## Li2TaNbO6 in Pmm2, No. 25, neutral niobium-on-tantalum antisite (Nb_{Ta}), 40-atom host supercell, chemical potentials taken from the elemental phases
SevenNet-l3i5 (machine-learned potential) results
formation energy: 1.11 eV

## AlB2P2As in P2_1, No. 4, neutral arsenic-on-phosphorus antisite (As_{P}) (next to 4 B), 48-atom host supercell, chemical potentials taken from the elemental phases
DFT-PBEsol results
formation energy: 0.47 eV